First-principles data

[HSE] intermetallic PtZn2 [P-3m1], in the PtAu2 lattice (remark: without LO-TO splitting): highest Γ-point phonon frequency = 136 cm^-1
[PET-MAD-S 1.6 (machine-learned potential)] intermetallic V2Ga [I4/mmm] (remark: without LO-TO splitting): highest Γ-point phonon frequency = 257 cm^-1
[GGA-PBEsol] intermetallic Au2Pd2In [C2/m] (remark: without LO-TO splitting): highest Γ-point phonon frequency = 164 cm^-1
[GGA-PBEsol] RhKSSe [R3m] (remark: without LO-TO splitting): highest Γ-point phonon frequency = 302 cm^-1